Calculated properties

[RPBE//rev-vdW-DF2] HCOOH(ads) → COOH(ads) + H(ads) on Me-amd-precovered (3.1 nm⁻²) Ru(0001), 1.59 nm² cell, Me-amd: N,N'-dimethylacetamidinate: reverse activation energy relative to the separately adsorbed products = 1.17 eV